{"compound": "melt-quenched amorphous InGaZnO₄ (quench rate 3 K/ps)", "system": "O atom (bonded to 1 Ga and 2 Zn; to 1 Ga and 3 Zn without the defect; 1.93 Å from the defect) at interstitial H (charge +1; as a hydroxyl; nearest metals In at 2.6 Å, Zn at 2.6 Å, In at 2.6 Å, Ga at 2.7 Å and Zn at 2.9 Å)", "method": "HSE06 on r2SCAN geometries", "remark": "such values missed their lab check; a learned potential made the glass; includes a lasting rearrangement of the glass", "¹⁷O quadrupole coupling constant (C_Q) [MHz]": 4.27}